Holes in RbSc(SO4)2 (space group P-3m1) was studied in HSE06+SOC, where its thermopower at 900 K for a doping level of 1e+18 cm⁻³ equals 864 μV K⁻¹, its thermopower at 900 K for a doping level of 1e+19 cm⁻³ equals 665 μV K⁻¹, its thermopower at 900 K for a doping level of 1e+20 cm⁻³ equals 467 μV K⁻¹ and its thermopower at 900 K for a doping level of 1e+21 cm⁻³ equals 268 μV K⁻¹.
Within DFT-r2SCAN, ordered Ag₂Te₀.₅Se₂.₅ (space group #87) is found to have a one-dimensional rms displacement of Ag atoms at 0 K of 0.046 Å, a one-dimensional rms displacement of Te atoms at 0 K of 0.038 Å and a one-dimensional rms displacement of Se atoms at 0 K of 0.052 Å.